First-principles data

the transition state of the gas-phase addition Mo((CH3)3CN)2Cl2 + H2O → Mo((CH3)3CNH)((CH3)3CN)(OH)Cl2 (singlet pathway) was studied in ωB97X-D3(BJ), where its magnitude of the imaginary frequency equals 1438 cm-1 and its total Hirshfeld charge on the first reactant's atoms equals 0.13 e.

Within ωB97X-D3(BJ), the transition state of the gas-phase protolysis Pt(CH3)3Cp + PH3 → Pt(CH3)2(PH2)Cp + CH4 (singlet pathway) is found to have a magnitude of the imaginary frequency of 1014 cm-1, a Pt-H distance (additional bond between the two reactants) of 1.67 Å, a Pt-H Mayer bond order (additional bond between the two reactants) of 0.31 and a total Hirshfeld charge on the first reactant's atoms of 0.08 e.

Within ωB97X-D3(BJ), the transition state of the gas-phase silylation HfI4 + SiH2Cl2 → Hf(SiHCl2)I3 + HI (singlet path) is found to have a magnitude of the imaginary frequency of 404 cm-1, a Hf-Cl distance (additional bond between the two reactants) of 2.69 Å, a Hf-Cl Mayer bond order (additional bond between the two reactants) of 0.43 and a total Hirshfeld charge on the first reactant's atoms of 0.01 e.

Within ωB97X-D3(BJ), the transition state of the gas-phase abstraction Pt(acac)2 + CH3 → Pt(CH3C(O)CHC(CH2)O)(acac) + CH4 (doublet path; acac: acetylacetonate) is found to have a magnitude of the imaginary frequency of 1650 cm-1, a total Hirshfeld charge on the first reactant's atoms of -0.03 e and a net spin population on the first reactant's atoms of 0.46.

the second transition state (TS2) on the pathway in which HF2⁻ attacks Sc(OH)2(H2O)-OSc(OH)2(H2O) (a cluster representing Sc2O3) in water and breaks its Sc–O bond (3 further explicit waters, etchant at 1 mol/L, a path on which the metal first binds the new group; at this point: Sc-F forms) was studied in B3LYP-D4/C-PCM, where its magnitude of the imaginary frequency equals 115 cm-1 and its Sc-F distance (forming bond) equals 2.759 Å.

Within ωB97X-D3(BJ), the transition state of the gas-phase protolysis MnCp2 + CH3C(O)OH → Mn(CH3C(O)O)Cp + CpH (sextet path) is found to have a magnitude of the imaginary frequency of 1246 cm-1, a total Hirshfeld charge on the first reactant's atoms of 0.09 e and a net spin population on the first reactant's atoms of 4.90.

Within B3LYP-D4/C-PCM, Ta-O acid hydrolysis TS with H3O⁺ in water, TaO(OH)2-OTaO(OH)2 cluster model of Ta2O5 (4 further explicit waters, etchant at 1 mol/L, hydrolysis; at this point: Ta-O breaks) is found to have a magnitude of the imaginary frequency of 127 cm-1.

Within ωB97X-D3(BJ), the transition state of the gas-phase insertion TaH3Cp2 + GeH2 → TaH2(GeH3)Cp2 (singlet path) is found to have a magnitude of the imaginary frequency of 126 cm-1 and a total Hirshfeld charge on the first reactant's atoms of 0.31 e.